DFT results

- ReMoS3Se in Pm, #6, nanosheet, 1 layer: rSCAN density of electronic states g(E) within roughly 0.2 eV on either side of the Fermi level 0.459 states/eV per atom
- MoWN2 in P63/mmc, #194, neutral Mo_W defect, 32-atom cell, from the pure elements: optB86b-vdW (remark: doubtful: it includes the strain energy of another functional's geometry) defect formation enthalpy ΔHf -0.57 eV